{"compound": "wurtzite Al₀.₆₇Sc₀.₃₃N alloyed with B at 16.7% of the cation sites", "system": "(0001) epitaxial film, +1% biaxial strain, alloy modeled by one Al₂₄Sc₁₆B₈N₄₈ SQS", "method": "r2SCAN+rVV10", "mean Z*_⊥(Al), perpendicular to c [e]": 2.65, "mean BEC of Al along c [e]": 2.79, "mean Z*_⊥(Sc), perpendicular to c [e]": 3.18, "mean BEC of Sc along c [e]": 3.44, "mean Z*_⊥(B), perpendicular to c [e]": 2.46, "mean BEC of B along c [e]": 2.30}
{"compound": "wurtzite AlN alloyed with Ca and Hf at 25% and 25% of the cation sites, respectively", "system": "0 GPa, Al₂₄Ca₁₂Hf₁₂N₄₈ quasirandom supercell, single configuration", "method": "r2SCAN+rVV10", "mean Z*_⊥(Al), perpendicular to c [e]": 2.67, "mean BEC of Al along c [e]": 2.79, "mean Z*_⊥(Ca), perpendicular to c [e]": 2.19, "mean BEC of Ca along c [e]": 2.25, "mean Z*_⊥(Hf), perpendicular to c [e]": 3.50, "mean BEC of Hf along c [e]": 3.79}
{"compound": "wurtzite AlN alloyed with Ca and Hf at 16.7% and 16.7% of the cation sites, respectively", "system": "(0001) epitaxial film, -3% biaxial strain, alloy modeled by one Al₃₂Ca₈Hf₈N₄₈ SQS", "method": "r2SCAN+rVV10", "mean Z*_⊥(Al), perpendicular to c [e]": 2.61, "mean BEC of Al along c [e]": 2.72, "mean Z*_⊥(Ca), perpendicular to c [e]": 2.23, "mean BEC of Ca along c [e]": 2.22, "mean Z*_⊥(Hf), perpendicular to c [e]": 3.55, "mean BEC of Hf along c [e]": 3.69}
{"compound": "Al-doped polar orthorhombic Hf₀.₅Zr₀.₅O₂ (Pca2₁) with Al on 6.25% of cation sites and charge-compensating vacancies on 1.56% of O sites", "system": "(001) epitaxial film, -2% biaxial strain, alloy modeled by one Hf₁₅Zr₁₅Al₂O₆₃ SQS", "method": "r2SCAN+rVV10", "average dynamical charge of Al, Born (transverse) [e]": 3.38, "average dynamical charge of Hf, Born (transverse) [e]": 5.20, "average dynamical charge of Zr, Born (transverse) [e]": 5.29, "average dynamical charge of O, Born (transverse) [e]": -2.60}
{"compound": "wurtzite AlN alloyed with Mg and Ta at 25% and 12.5% of the cation sites, respectively", "system": "(0001) epitaxial film, 0% biaxial strain, alloy modeled by one Al₃₀Mg₁₂Ta₆N₄₈ SQS", "method": "r2SCAN+rVV10", "mean Z*_⊥(Al), perpendicular to c [e]": 2.63, "mean BEC of Al along c [e]": 2.73, "mean Z*_⊥(Ta), perpendicular to c [e]": 3.75, "mean BEC of Ta along c [e]": 4.47, "mean Z*_⊥(Mg), perpendicular to c [e]": 1.82, "mean BEC of Mg along c [e]": 2.03}
{"compound": "wurtzite Al₀.₆₇Sc₀.₃₃N alloyed with Zn and Ti at 2.08% and 2.08% of the cation sites, respectively", "system": "0 GPa, Al₃₀Sc₁₆TiZnN₄₈ quasirandom supercell, single configuration", "method": "r2SCAN+rVV10", "mean Z*_⊥(Al), perpendicular to c [e]": 2.66, "mean BEC of Al along c [e]": 2.78, "mean Z*_⊥(Sc), perpendicular to c [e]": 3.00, "mean BEC of Sc along c [e]": 3.27, "mean Z*_⊥(Zn), perpendicular to c [e]": 1.77, "mean BEC of Zn along c [e]": 1.90}
{"compound": "monoclinic (P21/c) ZrO₂ with Al on 3.12% and Gd on 3.12% of cation sites and compensating vacancies on 1.56% of O sites", "system": "0 GPa, Zr₃₀AlGdO₆₃ quasirandom supercell, single configuration", "method": "r2SCAN+rVV10", "average dynamical charge of Al, Born (transverse) [e]": 3.35, "average dynamical charge of Zr, Born (transverse) [e]": 5.26, "average dynamical charge of Gd, Born (transverse) [e]": 3.99, "average dynamical charge of O, Born (transverse) [e]": -2.62}
{"compound": "Si-doped wurtzite Al₀.₇₅Sc₀.₂₅N with Si on 18.8% of cation sites and charge-compensating vacancies on 6.25% of cation sites", "system": "0 GPa, Al₂₄Sc₁₂Si₉N₄₈ quasirandom supercell, single configuration", "method": "r2SCAN+rVV10", "mean Z*_⊥(Al), perpendicular to c [e]": 2.64, "mean BEC of Al along c [e]": 2.79, "mean Z*_⊥(Si), perpendicular to c [e]": 3.29, "mean BEC of Si along c [e]": 3.34, "mean Z*_⊥(Sc), perpendicular to c [e]": 3.06, "mean BEC of Sc along c [e]": 3.39}